{"formula": "Rh8Ti", "sg": "I4/mmm", "case": "(110) surface, film 5.7 angstroms in thickness", "xc": "N12", "remark": "doubtful: it includes the strain energy of another functional's geometry", "surface formation energy [J/m2]": 2.4}